DFT results

compound & symmetry & system & theory & remark & result & measured \\
\hline
ScCo2 & P63/mmc & (10-10) surface, 4.1 Å film & DFT (r2SCAN) & - & spin polarization P close to the Fermi level -15.35 %; largest local magnetic moment (spin contribution) 1.839 μ_B & - \\
stannite-type HgCu2GeS4 & - & copper-site lead, substituted fraction x = 1/8 & hybrid DFT (HSE06) & - & calculated maximum bandgap in the neighbourhood of the Fermi energy 0.783 eV; calculated energy gap between occupied and unoccupied states 0.000 eV & undoped HgCu2GeS4 (high-temperature orthorhombic, Pmn21): band gap = 1.6 eV \\
CuCo2Ti3 & P4/mmm & (110) facet, 6.3 Å thick film & SOGGA & - & density of states within about 0.2 eV of the Fermi energy 1.030 states/eV per atom; largest local magnetic moment (spin contribution) 0.000 μ_B & - \\
Fe4RhPd4 & I4/mmm & (100) surface, 7.9 Å film & DFT (r2SCAN) & - & magnetic moment 1.7 μB per atom & - \\
Ba2Zn4Ga3Si & P-4m2 & neutral Ga vacancy (5-fold site), 30-atom cell, from the pure elements & optB88-vdW & doubtful: it includes the strain energy of another functional's geometry & formation enthalpy 1.6 eV & - \\
PtCo2Y5 & Fmmm & cobalt-site nickel, substituted fraction x = 1/8 & DFT-PBEsol & - & substitution energy -0.3 eV & - \\
Hg2MgTe3 & Cc & tellurium-site antimony (site 1 of 3), substituted fraction x = 1/18 & r²SCAN+D3(BJ) & - & substitution energy 1.4 eV & - \\
In3Pt2 & P-3m1 & indium-site molybdenum (6-fold site), substituted fraction x = 1/18 & hybrid DFT (HSE06) & - & density of states within about 0.4 eV of the Fermi energy 0.249 states/eV per atom; spin polarization P close to the Fermi level 9.49 %; total spin magnetic moment of the cell 3.432 μ_B; largest local magnetic moment (spin contribution) 2.703 μ_B & - \\
Ta6C5N & Amm2 & - & OFR2 & - & density of states within about 0.4 eV of the Fermi energy 0.474 states/eV per atom & - \\
Au3RhCa4 & R-3m & - & DFT (r2SCAN) & - & unit-cell parameter a 5.027 angstrom; length of lattice vector c 24.68 angstrom & - \\
Al6CuNi4Rh & Amm2 & neutral nickel antisite on the aluminum site (next to 6 Al, 6 Ni and 2 Rh), supercell size: 24 atoms & optB86b-vdW & - & density of states within about 0.4 eV of the Fermi energy 0.459 states/eV per atom & - \\
Ga4CuAg & P4/mmm & silver-site lead, substituted fraction x = 1/4 & hybrid DFT (HSE06) & doubtful: it includes the strain energy of another functional's geometry & substitution energy 0.6 eV & - \\